monoclinic tungsten aluminum oxide WAlO4 in C2/m, (110) facet, 14.5-Å-thick slab | r2SCAN | electron affinity (EA): 4.5 eV